Simulation summary

compound  space group  case  method  remark  result
CaNbIr$_2$Al  F222  -  DFT (r2SCAN)  -  calculated electronic band gap 0.0 eV
CaPd$_2$GeSi  I4mm  Ga$_\text{Si}$, 1 in 5  r²SCAN+SOC  doubtful: it includes the strain energy of another functional's geometry  substitution energy 0.1 eV